According to detailed balance with unit sticking on rev-vdW-DF2, c-CH2CH2CH2CHCH/Co(0001) (remark: this method missed its lab check on binding energies) has a log10 k_des (s⁻¹) at 200 °C of 5.4, a log10 k_des (s⁻¹) at 300 °C of 7.5 and a log10 k_des (s⁻¹) at 400 °C of 9.0.
At the scalar-relativistic Hartree-Fock level, an isolated pair of neutral Tc and Cs atoms (lowest electronic state found, relative to the separate atoms) (remark: not checked against measurements) shows an interatomic potential at 1.4 Å of 58.32 eV, an interatomic potential at 1.5 Å of 39.89 eV, an interatomic potential at 1.6 Å of 27.54 eV, an interatomic potential at 1.8 Å of 13.73 eV, an interatomic potential at 2 Å of 7.531 eV and an interatomic potential at 2.2 Å of 4.526 eV.
At the r2SCAN ΔSCF on HSE06 geometries level, a Si atom (bonded to 1 H at 1.46 Å and 3 O at 1.61 to 1.65 Å; bonded to the added H; 1.8 Å into the amorphous SiO2 from the interface) at interstitial H (charge -1; 3.0 Å into the amorphous SiO2 from the interface) in a stack of amorphous HfO2 on amorphous SiO2 (remark: atoms' shifts narrowly missed their lab check; one small model of the interface; includes a wider rearrangement of the stack; the frozen core made Si's shifts 12% too large in test molecules) shows a Si 2p core-level shift relative to the same atom in the defect-free structure of -1.03 eV.
According to r2SCAN meta-GGA, polar orthorhombic (Pca21) ZrO2 with Ga on 6.25% of the cation sites and Ta on 6.25% of the cation sites (stress-free, one quasi-random Zr28Ga2Ta2O64 cell) (remark: not checked against measurements) has a tr(ε_∞)/3 of 5.02.
According to HSE06 on r2SCAN geometries, an O atom (bonded to 4 In at 2.13 to 2.43 Å) in a-InZnO (In:Zn = 1:1) (defect-free, quenched sample 4) (remark: such values missed their lab check; a learned potential made the glass) has an electric quadrupole coupling constant C_Q of the O-17 nucleus of -2.76 MHz.
At the r2SCAN ΔSCF on r2SCAN+rVV10 geometries level, a surface Ti atom (bonded to 5 N, and to C of the adsorbate; 0.1 Å below the adsorbate-free surface's top heavy atom; one of 2 alike) beside the adsorbed product of the step RuCp2 → Ru(C5H5)* + C5H5* on pristine TiN(100) (coverage 0.86 per nm²) (remark: its lab check passed, but had no case like this; the product may have lower forms) shows a Ti 2p3/2 core-level shift with respect to the substrate line of 0.20 eV, a Ti 2p3/2 CLS in the initial-state approximation, relative to the substrate peak of 0.27 eV and a core-hole screening contribution to the Ti 2p3/2 BE shift relative to the substrate signal of -0.07 eV.
According to ωB97X-D3(BJ), gaseous ZnEt(NHMe) (name: ethyl(methylamido)zinc) has a distance from the zinc centre to a ligand carbon atom of 1.940 Å, an internuclear separation R(Zn–N) of 1.813 Å and a C–Zn–N interatomic angle of 180 °.
According to transition-state theory on HSE06-D3(BJ)//r2SCAN+rVV10, H2 adsorbed on wurtzite CoO(0001) with 5.7 bridging OH per nm² (a model of native cobalt oxide) (1.40 nm² cell, gas at 10 Pa) (remark: not checked against measurements) has a log10 of the equilibrium fractional coverage by the intact molecule at 250 °C, ignoring reactions of -7.5.